First-principles data

Calculations on V2W3O12 (Pbcn) with r²SCAN yield a magnetic moment of 0.24 μ_B/atom. With r²SCAN, we obtain for CrIr2Ni9 (P4/mmm) (lattice fixed to that of CrFe2Ni9) a magnetic moment of 0.88 μ_B/atom. Calculations on MgMnSe2 (P-4m2) (under 1.5 GPa pressure) with WC yield a magnetic moment of 1.25 μ_B/atom. Calculations on FePt3Ni12 (P4/mmm) (on the lattice of FeCo3Ni12) with v2-sregTM yield a magnetic moment of 0.73 μ_B/atom. With r²SCAN, we obtain for MnNi2Pd2Cu3 (P4mm) a magnetic moment of 0.60 μ_B/atom. With LDA, we obtain for RuRhCo4 (C2/m) a magnetic moment of 1.23 μ_B/atom. With r²SCAN, we obtain for ScFeC2 (Amm2) ((001) biaxial strain, ε∥ = +1.6%, ε⊥ = 0) a magnetic moment of 0.42 μ_B/atom. With r²SCAN, we obtain for Ba2SrRuS6 (R-3) a magnetic moment of 0.39 μ_B/atom.